{"formula": "Rh(EtCp)(cod) adsorbed on Rh(111) precovered with 7.6 O per nm²", "case": "1.57 nm² cell, cod: 1,5-cyclooctadiene", "xc": "rev-vdW-DF2", "remark": "includes a transfer of charge that depends on the cell, and is probably overstated; the layer has a lower arrangement that the search missed; the search may have missed a lower arrangement of the layer", "longest C-C bond length in the adsorbate [Å]": 1.54, "d_max(Rh-C) within the adsorbate [Å]": 2.25}
{"formula": "amorphous In-Ga-Zn oxide (In:Ga:Zn = 3:2:1)", "case": "O atom (of a hydroxyl; neighbours Ga at 1.99 Å (which has 5 O), In at 2.25 Å (6 O), In at 2.28 Å (6 O); H at 1.008 Å; 1.01 Å from the defect) at interstitial H (charge +1; as a hydroxyl; nearest metals In at 2.6 Å, In at 2.6 Å, Ga at 2.6 Å, Ga at 2.7 Å and In at 3.0 Å)", "xc": "HSE06 on r2SCAN geometries", "remark": "such values missed their lab check; a learned potential made the glass", "C_Q (e²qQ/h) of ¹⁷O [MHz]": -4.19, "quadrupolar asymmetry": 0.78}
{"formula": "gaseous ZrF2(OH)2", "case": "name: difluorodihydroxozirconium", "xc": "binary-encounter-Bethe (BEB) theory on G0W0 levels//ωB97X-D3(BJ)", "remark": "not checked against measurements", "electron collisional ionisation rate coefficient in a Maxwellian plasma with kT_e = 2 eV [m³/s]": 7.9e-17, "electron collisional ionisation rate coefficient in a Maxwellian plasma with kT_e = 3 eV [m³/s]": 9.7e-16, "electron collisional ionisation rate coefficient in a Maxwellian plasma with kT_e = 5 eV [m³/s]": 8.5e-15, "electron collisional ionisation rate coefficient in a Maxwellian plasma with kT_e = 10 eV [m³/s]": 5.4e-14}
{"formula": "gaseous WCl2Br2", "case": "name: dibromodichlorotungsten", "xc": "binary-encounter-Bethe (BEB) theory on G0W0 levels//ωB97X-D3(BJ)", "remark": "not checked against measurements", "σ_max (total electron-impact ionization) [Å²]": 20.4, "electron energy at the peak of the ionisation cross section [eV]": 65}
{"formula": "adsorbate-free Ru(0001)", "case": "P atom (bonded to 3 O and C) of intact adsorbed BuPO3H2, coverage 0.63 per nm²", "xc": "PBEsol ΔSCF on r2SCAN+rVV10 geometries", "remark": "not checked against measurements", "core-level P 2p3/2 binding-energy shift (relative to P bonded to 3 O and C in gaseous BuPO3H2, after adding the adsorbate-free surface's work function) [eV]": -0.32}
{"formula": "wurtzite GaN alloyed with Li and Nb at 16.7% and 16.7% of the cation sites, respectively", "case": "stress-free, one quasi-random Ga32Li8Nb8N48 cell, lowest unconstrained path found for polarization reversal in 48 formula units", "xc": "DFT-LDA", "remark": "not checked against measurements", "barrier height for polarization switching [meV per formula unit]": 68.5}
{"formula": "Ag", "sg": "Fm-3m", "case": "Sn migration by the vacancy mechanism, path: the lowest for long-range travel, on Ag's site, paired with a vacancy of Ag", "xc": "DFT (PBEsol)", "migration barrier [eV]": 0.76}
{"formula": "phosphorus", "sg": "Cmce, no. 64", "case": "black-phosphorus-type structure, axes a < c < b, in tension along [001], other stresses relaxed", "xc": "HSE06 on r2SCAN+rVV10 geometries", "remark": "the same calculation in r2SCAN+rVV10 missed its lab check", "ideal tensile strength σ_IT at the strain of peak r2SCAN+rVV10 stress [GPa]": 10.6}